Ru(CH2CHCHCH2)(CO)3(ads) → Ru(CH2CHCHCH2)(CO)2(ads) + CO(ads) on O-covered Ru(0001), initial O coverage 10.1 atoms nm⁻², slab area 1.59 × 10⁻¹⁴ cm² per cell; harmonic transition-state theory on optB88-vdW//rev-vdW-DF2 (remark: the same calculation in rev-vdW-DF2 missed its lab check on clean surfaces' barriers; the barrier may be too high, as the path starts above the reactants' lowest state; the saddle has no imaginary mode on a rigid slab; may be too fast, as any rise to the separated fragments isn't counted); log10 γ (reaction probability per gas-phase collision with the surface, no blocking by the layer, 300 °C): 0.0
Mo at the Ir(111)‖3C-SiC(111) coincidence interface, SiC being Si-terminated, one impurity atom per 0.77 nm², near-coincidence match of 4:3 surface cells, in-plane rotation 30°, misfit accommodated by straining SiC 1.9% and 1.9%; DFT-PBEsol (remark: the same calculation in r2SCAN missed its lab check; an idealized interface, with no sites tried inside the SiC; the conductor would break within itself first; includes a transfer of charge that parted faces wouldn't have); effect of solute on work of separation, per solute atom, Rice-Wang (positive = cohesion-enhancing, negative = embrittling), SiC-side fracture surface carrying the solute: 2.72 eV
non-crystalline Ga-Zn oxide of metal composition Ga:Zn = 5:1, Ga atom (bonded to 4 O at 1.82 to 1.88 Å) (the lower in coupling of 2 such), quenched sample no. 3, free of defects; HSE06 on r²SCAN geometries (remark: such values missed their lab check; a learned potential made the glass); gallium-71 quadrupolar coupling C_Q: -21.2 MHz
amorphous SiO2 with 4.1 OH per nm², band of the Si-O stretch of OH bonded to Si (mixed with the motion of the slab's own bonds; the lower in wavenumber of 2 such; one mode per cell) at the reacting site before the step O-H* + O-MoOCl3* → (O)2MoOCl2* + HCl (earlier: MoOCl4 binds at O-H and loses Cl as HCl), 1.5 nm² cell; rev-vdW-DF2 (remark: such values missed their lab check in r2SCAN+rVV10; one small patch, and a learned potential made the glass); band position (harmonic approximation): 909 cm-1
β-Si3N4(0001) with NH2 and NH coverages of 6.0 and 6.0 nm⁻², band of the Si-N stretch of NH2 bonded to Si (one mode per cell) at the reacting site after the step N-H* + N-HfCl3* → (N)2HfCl2* + HCl (earlier: HfCl4 binds at N-H and loses Cl as HCl), computational cell 1.5 nm² in area; r²SCAN+rVV10 (remark: the product may have lower forms); avg. bond length (stretching bonds): 1.699 Å; Cartesian interatomic force constant along the bond: 23.8 eV/Å²; assigned motion's contribution to the vibrational band: 76 %
reaction TiI4* + SiCl3* → TiI3* + SiCl3I* on Si-terminated C49-TiSi2(021) (axes a < c < b); harmonic transition-state theory on rev-vdW-DF2 (remark: this method missed its lab check on barriers; the surface itself rearranges; the barrier may be too low, as DFT didn't follow the whole path); log10 of the forward rate coefficient in s⁻¹ per surface site at 200 °C, for unit coverages of the reactants: -2.9; log10 of the forward rate coefficient in s⁻¹ per surface site at 300 °C, for unit coverages of the reactants: -0.1; log10 of the forward rate coefficient in s⁻¹ per surface site at 400 °C, for unit coverages of the reactants: 1.8; common logarithm of the rate constant of the back reaction in s⁻¹ per site, at 300 °C and unit coverages: 6.6
slab model of the tetragonal Hf0.5Zr0.5O2 (112) surface (P42/nmc, free-standing, 8 cation layers), indexed with a = 3.6 Å, b = 3.6 Å, c = 5.2 Å, Hf and Zr on alternating planes, each surface with 1 × (2 F in place of one O) per 37 Å²; r²SCAN+rVV10 (remark: not checked against measurements; it may have no barrier to the lower form; only metastable); effective coordination number (ECoN) of cation layer 1 from the higher-vacuum-level surface: 5.6; effective coordination number (ECoN) of cation layer 2 from the higher-vacuum-level surface: 6.1; effective coordination number (ECoN) of cation layer 3 from the higher-vacuum-level surface: 6.6; effective coordination number (ECoN) of cation layer 4 from the higher-vacuum-level surface: 6.4; effective coordination number (ECoN) of cation layer 5 from the higher-vacuum-level surface: 6.3; effective coordination number (ECoN) of cation layer 6 from the higher-vacuum-level surface: 6.8
bare GaP(110), etch step (*P)2(*PH)GaF → the surface without it + GaF(g) (GaF leaving; once the site has reacted with 1 HF), 1.25 nm² cell; rev-vdW-DF2//r²SCAN+rVV10 (remark: not checked against measurements; it's only for a move to another site); ΔE_r for forming the adsorbed products, before they desorb: 1.51 eV